DFT results

Crystal & Space group & Case & Functional & Remark & Result \\
\hline
LaAu & Cmcm, orthorhombic & a < c < b & r2SCAN + Boltzmann transport with electron-phonon scattering & this method missed its lab check on Hall coefficients for a constant mean free path & 295 K ordinary Hall coeff. (low field, B along a, − for electrons, + for holes) -2.08 ×10⁻¹⁰ m³/C; ordinary Hall coefficient for B ∥ b and ω_cτ ≪ 1 at 295 K (R_H < 0 for electrons) -2.59 ×10⁻¹⁰ m³/C; low-field ordinary Hall coeff. (295 K, B ∥ c, n-type negative) -2.19 ×10⁻¹⁰ m³/C; orientation-averaged normal Hall coefficient at 295 K (low field, negative for n-type conduction) -2.29 ×10⁻¹⁰ m³/C; phonon-limited Hall mobility at 295 K from direction-averaged transport coefficients 9.7 cm²/(V s) \\
Zr3Rh5 & Cmcm, orthorhombic & r2SCAN-relaxed structure, b < c < a & HSE06 + Boltzmann transport with a constant mean free path & the same calculation in r2SCAN missed its lab check; a component's sign depends on the scattering that is assumed & 295 K ordinary Hall coeff. (low field, B along a, − for electrons, + for holes) 0.755 ×10⁻¹⁰ m³/C; ordinary Hall coefficient for B ∥ b and ω_cτ ≪ 1 at 295 K (R_H < 0 for electrons) 0.127 ×10⁻¹⁰ m³/C; low-field ordinary Hall coeff. (295 K, B ∥ c, n-type negative) 2.74 ×10⁻¹⁰ m³/C; orientation-averaged normal Hall coefficient at 295 K (low field, negative for n-type conduction) 1.21 ×10⁻¹⁰ m³/C \\
ullmannite-type PdSbS & - & relaxed using the r2SCAN functional & PBEsol + Boltzmann transport with a constant mean free path & the same calculation in r2SCAN missed its lab check; the mean Hall coefficient's sign depends on the scattering that is assumed & ordinary R_H (295 K, B → 0) 6.93 ×10⁻¹⁰ m³/C \\
A7 P & R-3m & - & RPBE + Boltzmann transport with electron-phonon scattering & the same calculation in r2SCAN missed its lab check on Hall coefficients for a constant mean free path; without dispersion, so weakly bound layers or chains may lie too far apart & 295 K ordinary Hall coeff. (low field, B along a, − for electrons, + for holes) 27.6 ×10⁻¹⁰ m³/C; low-field ordinary Hall coeff. (295 K, B ∥ c, n-type negative) 12.1 ×10⁻¹⁰ m³/C; orientation-averaged normal Hall coefficient at 295 K (low field, negative for n-type conduction) 22.5 ×10⁻¹⁰ m³/C; phonon-limited Hall mobility at 295 K from direction-averaged transport coefficients 44 cm²/(V s) \\
LuPtSn & P-62m, hexagonal & relaxed using the r2SCAN functional & PBEsol + Boltzmann transport with a constant mean free path & the same calculation in r2SCAN missed its lab check; so anisotropic that a polycrystal's value can lie far from the mean & 295 K ordinary Hall coeff. (low field, B along a, − for electrons, + for holes) 3.15 ×10⁻¹⁰ m³/C; low-field ordinary Hall coeff. (295 K, B ∥ c, n-type negative) 25.5 ×10⁻¹⁰ m³/C; orientation-averaged normal Hall coefficient at 295 K (low field, negative for n-type conduction) 10.6 ×10⁻¹⁰ m³/C \\
In2Bi & P63/mmc & r2SCAN structure & HSE06 + Boltzmann transport with a constant mean free path & the same calculation in r2SCAN missed its lab check; without dispersion, so weakly bound layers or chains may lie too far apart; a component's sign depends on the scattering that is assumed & 295 K ordinary Hall coeff. (low field, B along a, − for electrons, + for holes) -5.01 ×10⁻¹⁰ m³/C; low-field ordinary Hall coeff. (295 K, B ∥ c, n-type negative) -2.36 ×10⁻¹⁰ m³/C; orientation-averaged normal Hall coefficient at 295 K (low field, negative for n-type conduction) -4.12 ×10⁻¹⁰ m³/C \\
monoclinic Ni4B3 & - & geometry optimized at the r²SCAN level, axis convention b < a < c & PBEsol + Boltzmann transport with a constant mean free path & the same calculation in r2SCAN missed its lab check; a component's sign depends on the scattering that is assumed & orientation-averaged normal Hall coefficient at 295 K (low field, negative for n-type conduction) 1.17 ×10⁻¹⁰ m³/C \\
Cu5Sn2Te7 & C2, monoclinic & r2SCAN-relaxed structure, b < c < a & HSE06 + Boltzmann transport with a constant relaxation time & the same calculation in r2SCAN missed its lab check on Hall coefficients for a constant mean free path; without dispersion, so weakly bound layers or chains may lie too far apart & orientation-averaged normal Hall coefficient at 295 K (low field, negative for n-type conduction) 18.6 ×10⁻¹⁰ m³/C \\
LaAl4 & I4/mmm & r2SCAN structure & HSE06 + Boltzmann transport with a constant relaxation time & the same calculation in r2SCAN missed its lab check on Hall coefficients for a constant mean free path & 295 K ordinary Hall coeff. (low field, B along a, − for electrons, + for holes) 3.12 ×10⁻¹⁰ m³/C; low-field ordinary Hall coeff. (295 K, B ∥ c, n-type negative) 5.90 ×10⁻¹⁰ m³/C; orientation-averaged normal Hall coefficient at 295 K (low field, negative for n-type conduction) 4.05 ×10⁻¹⁰ m³/C \\
MgAl2Si2 & P-3m1, trigonal & relaxed using the r2SCAN functional & LAK + Boltzmann transport with a constant relaxation time & the same calculation in r2SCAN missed its lab check on Hall coefficients for a constant mean free path & 295 K ordinary Hall coeff. (low field, B along a, − for electrons, + for holes) -77.8 ×10⁻¹⁰ m³/C; low-field ordinary Hall coeff. (295 K, B ∥ c, n-type negative) -115 ×10⁻¹⁰ m³/C; orientation-averaged normal Hall coefficient at 295 K (low field, negative for n-type conduction) -90.0 ×10⁻¹⁰ m³/C \\
YAu2 & I4/mmm & - & PBEsol + Boltzmann transport with electron-phonon scattering & the same calculation in r2SCAN missed its lab check on Hall coefficients for a constant mean free path; the functionals disagree on the Hall coefficient's sign & 295 K ordinary Hall coeff. (low field, B along a, − for electrons, + for holes) -1.08 ×10⁻¹⁰ m³/C; low-field ordinary Hall coeff. (295 K, B ∥ c, n-type negative) 2.51 ×10⁻¹⁰ m³/C; orientation-averaged normal Hall coefficient at 295 K (low field, negative for n-type conduction) 0.119 ×10⁻¹⁰ m³/C \\
pyrite-type PtSb2 & Pa-3 & r2SCAN structure & r2SCAN + Boltzmann transport with a constant relaxation time & this method missed its lab check on Hall coefficients for a constant mean free path; its Fermi surface is small, so slight doping could change this greatly; it has a gap, or nearly one, in some functional, so may be no metal; the mean Hall coefficient's sign depends on the scattering that is assumed & ordinary R_H (295 K, B → 0) -17.3 ×10⁻¹⁰ m³/C \\
L12 Cu3Au & Pm-3m & - & r2SCAN + Boltzmann transport with electron-phonon scattering & this method missed its lab check on Hall coefficients for a constant mean free path & ordinary R_H (295 K, B → 0) 0.548 ×10⁻¹⁰ m³/C; 295 K carrier Hall mobility (phonon scattering only) 18 cm²/(V s) \\
BaMg2Si2 & I4/mmm, tetragonal & relaxed using the r2SCAN functional & r2SCAN+SOC + Boltzmann transport with a constant mean free path & the same calculation in r2SCAN missed its lab check & 295 K ordinary Hall coeff. (low field, B along a, − for electrons, + for holes) 22.0 ×10⁻¹⁰ m³/C; low-field ordinary Hall coeff. (295 K, B ∥ c, n-type negative) -18.3 ×10⁻¹⁰ m³/C; orientation-averaged normal Hall coefficient at 295 K (low field, negative for n-type conduction) 8.59 ×10⁻¹⁰ m³/C \\
ZrNi4P2 & P42/mnm & r2SCAN structure & HSE06 + Boltzmann transport with a constant relaxation time & the same calculation in r2SCAN missed its lab check on Hall coefficients for a constant mean free path & 295 K ordinary Hall coeff. (low field, B along a, − for electrons, + for holes) 1.36 ×10⁻¹⁰ m³/C; low-field ordinary Hall coeff. (295 K, B ∥ c, n-type negative) 2.65 ×10⁻¹⁰ m³/C; orientation-averaged normal Hall coefficient at 295 K (low field, negative for n-type conduction) 1.79 ×10⁻¹⁰ m³/C \\
Li2AuSn & F-43m, cubic & relaxed using the r2SCAN functional & HSE06 + Boltzmann transport with a constant relaxation time & the same calculation in r2SCAN missed its lab check on Hall coefficients for a constant mean free path & ordinary R_H (295 K, B → 0) 2.18 ×10⁻¹⁰ m³/C \\